First-principles data

O segregated to the coincidence interface between Mo(001) and TiN(001), 1 solute per 0.79 nm², 8:9 surface unit cell match, twist angle 45°, TiN strain -0.7% and -0.7% by r2SCAN meta-GGA (remark: not checked against measurements; an idealized interface, with no sites tried inside the TiN) -> free-surface segregation energy from an interstitial site in bulk Mo (negative if bound) (solute on the Mo fracture surface) -4.18 eV